First-principles data

initial complex of PtF6 with BH3 on the gas-phase ligand-exchange pathway to PtHF5 + BH2F, S = 1 | ωB97X-D3(BJ) | ΔS(298 K, 1 bar) relative to separated reactants -107.5 J/(mol K) | sum of Hirshfeld charges on the atoms of the first reactant -0.26 e | spin density summed over the first reactant's atoms 1.09
monoclinic arsenic triselenide, F at an interstitial site (F(i)) | G0W0 from r2SCAN + r2SCAN+rVV10 relaxation energies (remark: a lower state may be missing; not converged with the cell's size; not checked against measurements) | trap level Et − Ev (-/+) 0.71 eV
PtAl [P213], interstitial Al | PBEsol + dilute-defect thermodynamics (remark: not checked against measurements; a host atom left its site as it relaxed; may not be converged with the cell's size) | effective defect formation energy in the stoichiometric compound at low temperature 4.79 eV
amorphous InGaZnO4 (cooled at 3 K/ps), Zn atom (bonded to 4 O; to 5 O without the defect; 3.63 Å from the defect) at interstitial H (charge -1; as H on metal; nearest metals Zn at 1.6 Å, Zn at 1.7 Å, Ga at 2.7 Å, In at 2.9 Å and In at 3.3 Å) | HSE06 on r2SCAN geometries (remark: such values missed their lab check; a learned potential made the glass; usually not the lowest form at this charge) | QCC C_Q for Zn-67 21.5 MHz
CHNH2* → CNH2* + H* on the Al-terminated Al3Ti(110) surface | harmonic transition-state theory on r2SCAN+rVV10//rev-vdW-DF2 (remark: the same calculation in rev-vdW-DF2 missed its lab check on barriers) | log10(k1/s⁻¹), forward step, T = 200 °C 8.0 | log10(k1/s⁻¹), forward step, T = 300 °C 9.0 | log10(k1/s⁻¹), forward step, T = 400 °C 9.6 | log10 of the site-normalized backward rate constant in s⁻¹ at unit coverages, 300 °C 9.4
BH2OC(CH3)(CHC(CH3)(O)) adsorbed on the Ru(0001) surface | rev-vdW-DF2 | closest B(ads)–Ru(surf) contact 2.13 Å | closest H(ads)–Ru(surf) contact 1.76 Å | closest O(ads)–Ru(surf) contact 2.05 Å | closest C(ads)–Ru(surf) contact 2.19 Å | length of the longest B-H bond within the adsorbed species 1.37 Å | intramolecular B–O bond length of the adsorbed species 1.43 Å
amorphous Ga-Zn-O with Ga:Zn = 1:1, Zn atom (neighbours O at 1.95, 1.97, 2.00 and 2.04 Å; nearest metal Ga at 2.97 Å; 2.4 Å from the defect) at an O vacancy holding one H (charge 0; as H on metal; the missing O was bonded to 2 Ga and 1 Zn; nearest metals Zn at 1.8 Å, Ga at 1.9 Å, Zn at 2.5 Å, Ga at 2.8 Å and Ga at 3.3 Å) | DFT (r2SCAN) (remark: not checked against measurements; a learned potential made the glass; the isotropic part lacks core polarization; this form is never the stable one in HSE06) | isotropic ⁶⁷Zn hyperfine coupling constant 13.0 MHz | ⁶⁷Zn hyperfine tensor eigenvalue closest to zero 12.2 MHz | ⁶⁷Zn hyperfine coupling Ayy (intermediate-magnitude principal value) 12.5 MHz | principal ⁶⁷Zn HFCC (largest in magnitude) 14.1 MHz
cyclo[CCCHCHCH]* → cyclo[CCCCHCH]* + H* on the Sc/Si-terminated ScSi(010) surface (axes c < a < b) | r2SCAN+rVV10//rev-vdW-DF2 (remark: not checked against measurements) | energy change of the surface reaction, each species adsorbed on its own 0.25 eV
hydrolysis of the Ga–As bond in the GaAs cluster model Ga(OH)2(H2O)-AsH2 by H2O in aqueous solution, no further explicit waters, etchant at 1 mol/L, hydrolysis | ωB97M-V/SMD//B3LYP-D4 (remark: this method missed its lab check; includes the metal's uptake of water; the metal may hold too few waters) | electronic energy of the pre-reaction complex with respect to the separated reactants -31.1 kJ/mol | electronic energy of the first transition state relative to the separated reactants (2 H transfers) 72.5 kJ/mol | electronic energy of the intermediate relative to the separated reactants (with the bond whole and no new group other than water on the metal) 5.8 kJ/mol | electronic energy of the product complex relative to the isolated reactants -5.1 kJ/mol
Si4O5N2 (amorphous), one H2 molecule, at the migration bottleneck of one glass model, inside a ring with 6 Si, 1 N and 5 O members, centred 2.11 Å from the nearest atom before gas insertion, tightest contact 2.17 Å from guest H to host O | transition-state theory on r2SCAN+rVV10 (remark: not checked against measurements; a learned potential made the glass; uncertain by an order of magnitude or more; a real film may be far more permeable) | log10 permeability coefficient (mol m⁻¹ s⁻¹ Pa⁻¹) for that cell at 25 °C, dilute gas -24.5 | log10 permeability coefficient (mol m⁻¹ s⁻¹ Pa⁻¹) for that cell at 200 °C, dilute gas -20.2 | log10 permeability coefficient (mol m⁻¹ s⁻¹ Pa⁻¹) for that cell at 400 °C, dilute gas -18.0 | log10 permeability coefficient (mol m⁻¹ s⁻¹ Pa⁻¹) for that cell at 900 °C, dilute gas -15.7
TaBr4 adspecies on the Si termination of TaSi2(10-12) | rev-vdW-DF2 | ΔE_ZPE upon adsorption 0.01 eV | net Bader charge of the adsorbate -0.95 e | adsorbate-induced work function change, one adsorbate per 1.53 nm² 0.12 eV | largest harmonic frequency of the adsorbed species 168 cm⁻¹
W(CO)5 + SiH2Cl2 → WH(SiHCl2)(CO)5 (gas phase, oxidative addition) | ωB97M-V//ωB97X-D3(BJ) (remark: this method missed its lab check on activation energies) | activation enthalpy at 298 K relative to the separated reactants on the singlet surface -25.4 kJ/mol
gas-phase reaction AsH2(tBu) + NH3 → AsH2(NH2) + isobutane | r2SCAN-D4//PBE0-D3(BJ) (remark: not checked against measurements; the barrier from the reactants' complex may be much higher) | one-step enthalpic barrier at 298 K, measured from the isolated reactants 245.3 kJ/mol
amorphous In-Zn-O with In:Zn = 1:1, O atom (bonded to 2 In and 2 Zn at 2.06 to 2.27 Å), quenched, defect-free, sample ID 3 | DFT (r2SCAN) (remark: such values missed their lab check; a learned potential made the glass) | nuclear quadrupole coupling constant C_Q of ¹⁷O 1.53 MHz | quadrupolar asymmetry 0.62
bare Si(100) p(2×2) surface with tilted dimers, N atom (bonded to H, N and C) of intact adsorbed benzotriazole, at a coverage of 0.85/nm² | r2SCAN ΔSCF on r2SCAN+rVV10 geometries (remark: its lab check passed, but had no case like this; less sure, as electrons probably drifted into a level that the hole pulls down) | N 1s BE (vs. E_vac of the adsorbate-free surface, one-point calibration to experiment) 406.91 eV
aqueous cleavage of the Si-O bond of Si(OSi(OH)3)(OH)2-OSi(OH)3 (a cluster model of SiO2) by HF with H3O⁺, 3 additional explicit water molecules, 1 M preassociated etchant, associative pathway | ωB97M-V/C-PCM//B3LYP-D4 (remark: this method missed its lab check; the change with temperature is unreliable) | log10(k_Eyring/s⁻¹) per bond at 80 °C with 1 mol/L pre-associated etchant 2.3
amorphous In-Ga-Zn-O (In:Ga:Zn = 1:3:2), Ga atom (bonded to 4 O at 1.81 to 1.89 Å) (the lower in coupling of 2 such), quenched, defect-free, sample ID 4 | DFT (r2SCAN) (remark: such values missed their lab check; a learned potential made the glass; the sign means little, as η is near 1) | C_Q (e²qQ/h) of ⁷¹Ga 13.8 MHz | quadrupolar asymmetry 0.97
scandium-doped ZrO2 in the polar Pca2_1 phase, Sc on 6.25% of cation sites with compensating V_O on 1.56% of O sites, (111) layer under equibiaxial strain of +2%, one Zr30Sc2O63 special quasi-random cell, domain-wall-free switching with interchange of spacer and polar sublayers | r2SCAN+rVV10 (remark: this method missed its lab check; real films switch at far lower fields) | Ec (intrinsic, max. path slope, forward) 5.2 MV/cm | backward-switching intrinsic Ec, from the steepest gradient of the energy–polarization path 4.6 MV/cm
Al(111)/w-Al0.67Sc0.33N(0001)/Al(111) capacitor in short circuit, 8 cation planes thick, ordered alloy with zigzag chains of the rarer cation, fcc Al strained to fit the film, abrupt single-domain model, with 1/3 H added for each outermost cation at its top interface, polarized toward the top interface, planes counted from the interface that the polarization points away from | r2SCAN+rVV10 (remark: not checked against measurements; an electrode reconstructed) | average Bader charge of the cations in cation plane 1 2.22 e | average Bader charge of the cations in cation plane 2 2.23 e | average Bader charge of the cations in cation plane 3 2.22 e | average Bader charge of the cations in cation plane 4 2.23 e | average Bader charge of the cations in cation plane 5 2.23 e | average Bader charge of the cations in cation plane 6 2.23 e
gas-phase dissociative electron attachment e⁻ + GaMe2Et → GaMeEt⁻ + CH3 | ωB97M-V//ωB97X-D3(BJ) (remark: not checked against measurements) | minimum energy thermochemically required for the reaction at 0 K 2.20 eV
zinc blende SiGe [F-43m], Pt(i) diffusion, an ordered alloy, path: the lowest for long-range travel, charge 0 | DFT (PBEsol) (remark: not checked against measurements) | activation energy for migration 0.41 eV | migration volume (positive if pressure raises the barrier) -4.3 Å^3 | rate of change of the diffusion barrier with equibiaxial tensile strain in the (001) plane, lowest value over orientations 26 meV/% | rate of change of the diffusion barrier with equibiaxial tensile strain in the (001) plane, highest value over orientations 29 meV/% | minimum strain derivative of the migration barrier over orientations, uniaxial stress along [110] (tensile strain positive) -12 meV/% | largest (most positive) strain coefficient of the migration energy among orientations, under uniaxial tension along [110] 40 meV/%
wurtzite GaN [P63mc], B on Ga's site, charge 0, C3v symmetry | DFT (r2SCAN) | average distance between the defect B atom and 4 neighboring N atoms 1.667 Å | net spin magnetic moment 0 Bohr magnetons
monoclinic (P21/c) Hf0.5Zr0.5O2 with La on 6.25% of the cation sites and compensating vacancies on 1.56% of the O sites, clamped to the polar phase's (001) plane at +3% biaxial strain, in its own lowest orientation, one quasi-random Hf15Zr15La2O63 cell | r2SCAN+rVV10 | average effective coordination number of La 6.1 | mean interatomic distance from La to its bonded neighbors 2.362 Å | average effective coordination number of Hf 6.5 | mean interatomic distance from Hf to its bonded neighbors 2.131 Å | average effective coordination number of Zr 6.5 | mean interatomic distance from Zr to its bonded neighbors 2.143 Å
amorphous In-Ga-Zn oxide (In:Ga:Zn = 10:1:1), Ga atom (bonded to 4 O at 1.82 to 1.84 Å), defect-free, quenched sample 1 | r2SCAN with semicore states (remark: such values missed their lab check; a learned potential made the glass) | C_Q (e²qQ/h) of ⁷¹Ga -13.1 MHz
interfacial Co in the Cu(111)/SiO2(0001) coincidence interface (crystalline SiO2, α-quartz structure, O-terminated), areal solute density 1/0.66 nm⁻², commensurate 4:1 surface cells, θ = 0°, ε(SiO2) = 2.8%, 2.8% | DFT (PBEsol) (remark: the same calculation in r2SCAN missed its lab check; an idealized interface, with no sites tried inside the SiO2; the conductor would break within itself first; the bare oxygen-rich face may have a lower form) | ΔW_sep per solute atom (Rice-Wang), solute on the Cu fracture surface, negative for embrittlement -0.20 eV
Ruddlesden-Popper Sr5Ti4O13, (001) film at 0% biaxial strain, space group Ccce, the ideal Ruddlesden-Popper cell's axes a ≤ b | r2SCAN+rVV10 (remark: this method missed its lab check; functionals disagree on whether it's polar; r2SCAN+rVV10 missed a lab check of how strain shifts anatase's soft mode) | a-axis soft-mode frequency 48 cm⁻¹ | soft TO mode frequency for E ∥ b 48 cm⁻¹ | wavenumber of the soft transverse optical phonon polarised along c 174 cm⁻¹ | soft-mode share of the a-axis lattice permittivity 0.41 | Δε_soft/ε_ion along b 0.41 | soft-mode fraction of the ionic dielectric constant along c 0.13
wurtzite Al0.75Sc0.25N containing 16.7 at.% gallium relative to total cations, (0001) thin film, in-plane biaxial strain 0%, one Al28Sc12Ga8N48 quasirandom supercell, homogeneous ferroelectric switching along the path through the planar h-BN-like configuration | DFT (PBEsol) (remark: not checked against measurements) | activation barrier for ferroelectric switching 293.1 meV per formula unit | end-point energy difference of the switching path (final minus initial) at fixed dopant arrangement 4.0 meV per formula unit
dimerized Ge(100)-(2×1) slab with one Ge–OH and one Ge–H bond per dimer (all Ge–OH on the same side of the row), band of the bend of OH bonded to Ge (the lower in wavenumber of 2 such; one mode per cell) at the reacting site after the step O-H* + HfCl4 → O-HfCl3* + HCl, 1.3 nm² supercell | DFT (PBEsol) (remark: not checked against measurements; the product may have lower forms; rough, from few k-points) | IR intensity per cell summed over both in-plane directions 150 km/mol
gas-phase DEA reaction POBr3 + e⁻ → POBr2 + Br⁻ | PBE0-D3(BJ)//ωB97X-D3(BJ) (remark: not checked against measurements) | minimum energy thermochemically required for the reaction at 0 K -0.47 eV
the gas-phase ligand exchange SiHCl3 + Al(CH3)3 → SiHCl2CH3 + Al(CH3)2Cl | ωB97M-V//ωB97X-D3(BJ) (remark: not checked against measurements) | H(products) − H(reactants) at 298 K -93.6 kJ/mol | Gibbs free energy of reaction at 100 °C and 1 bar -98.0 kJ/mol | Gibbs free energy of reaction at 200 °C and 1 bar -99.5 kJ/mol | Gibbs free energy of reaction at 300 °C and 1 bar -101.0 kJ/mol | Gibbs free energy of reaction at 400 °C and 1 bar -102.5 kJ/mol
the gas-phase reaction GeCl3(Me-amd) → GeCl2(Me-amd) + Cl, Me-amd: N,N'-dimethylacetamidinato | a collision-limit estimate on ωB97M(2)//PBE0-D3(BJ) (remark: not checked against measurements) | log10 of the upper limit to the high-pressure-limit rate constant (s⁻¹) at 200 °C -23.3 | log10 of the upper limit to the high-pressure-limit rate constant (s⁻¹) at 300 °C -16.2 | log10 of the upper limit to the high-pressure-limit rate constant (s⁻¹) at 400 °C -11.2
strontium-doped ZrO2 in the polar Pca2_1 phase, Sr on 3.12% of cation sites with compensating V_O on 1.56% of O sites, zero stress, one Zr31SrO63 SQS supercell, coherent switching path through the t-phase | HSE06 on r2SCAN+rVV10 geometries | calculated band gap (at the transition state) 5.28 eV